Computed values

PET-OMat-S (machine-learned potential) run on Hf2ZrGe2 (hafnium zirconium germanide) (P4/mbm), in the unit cell of Hf2VGe2 finished: bulk modulus K = 191 GPa